First-principles data

Compound  Space group  Functional  Lowest zone-center optical phonon frequency (negative if imaginary) [cm^-1]
HfV2WN2  P4mm  MACE-MPA-0 (machine-learned potential)  74.25